{"formula": "O interstitial in amorphous In-Ga-O (In:Ga = 1:1)", "case": "mean over sites", "xc": "DFT (r2SCAN)", "remark": "a learned potential made the glass; not checked against measurements, and a related check on crystals missed", "transition level above valence band (0/-2) [eV]": 0.79}
{"formula": "hexagonal GaN (P63mc) in which Si substitutes for 1.39% of the Ga (dopant concentration 6.1×10²⁰ cm⁻³)", "case": "periodic array of neutral dopants, at the undoped r2SCAN lattice, no spin-orbit coupling", "xc": "LAK on r2SCAN geometries", "remark": "the same calculation in HSE06 missed its lab check", "optical effective mass along c (undoped host with as many electrons in rigid bands) [m_e]": 0.346, "optical effective mass perpendicular to c (undoped host with as many electrons in rigid bands) [m_e]": 0.388}
{"formula": "amorphous InGaZnO4", "case": "O atom (bonded to 1 In and 2 Ga; 3.45 Å from the defect) at an O vacancy (charge +2; the missing O was bonded to 2 In and 1 Ga; nearest metals In at 2.3 Å, In at 2.5 Å, Ga at 3.0 Å, In at 3.2 Å and Ga at 3.4 Å)", "xc": "HSE06 on r2SCAN geometries", "remark": "such values missed their lab check; a learned potential made the glass", "quadrupole coupling C_Q of ¹⁷O [MHz]": 4.29}
{"formula": "gas-phase reaction GaH2(NHMe) → GaH3 + HN=CH2", "xc": "r2SCAN-D4//PBE0-D3(BJ)", "remark": "not checked against measurements", "reaction enthalpy at 298 K [kJ/mol]": 168.2}
{"formula": "gas-phase dissociative ionization e⁻ + CMe2 → CMe + CH3⁺ + 2 e⁻", "xc": "PBE0-D3(BJ)//ωB97X-D3(BJ)", "remark": "not checked against measurements; a ground state's spin is unsure", "thermochemical threshold energy at 0 K [eV]": 13.49}
{"formula": "gas-phase TS for protolytic formation of SiH₂ClOOH from SiH₂Cl₂ and H₂O₂ with release of HCl", "case": "singlet path", "xc": "ωB97X-D3(BJ)", "magnitude of the imaginary frequency [cm-1]": 414, "total Hirshfeld charge on the first reactant's atoms [e]": -0.15}
{"formula": "the aqueous cleavage of the Si-O bond of Si(OH)2F-OSiH3 (a cluster model of SiO2) by H3PO4 with H3O⁺", "case": "3 further explicit waters, etchant at 1 mol/L, its parts already together, associative path", "xc": "PBE0-D3(BJ)/SMD//B3LYP-D4", "remark": "this method missed its lab check; in ωB97M-V/SMD it lies below a neighboring minimum, so is no barrier from that side", "Gibbs energy of the second transition state relative to the separated reactants (2 H transfers, 25 °C) [kJ/mol]": 50.7, "Gibbs energy of the third transition state relative to the separated reactants (Si-O breaks, 25 °C) [kJ/mol]": 59.3}
{"formula": "HfBr₄ on amorphous SiO₂ with 4.1 OH/nm²", "case": "coverage 0.69 per nm², intact", "xc": "ωB97M-V//r2SCAN+rVV10", "remark": "the same calculation in r2SCAN+rVV10 missed its lab check; distant slab atoms move, so it may depend on the cell's size; one small patch, and a learned potential made the glass; the surface is metastable, as it has a lower form", "adsorption energy (negative if bound) [eV]": -1.42}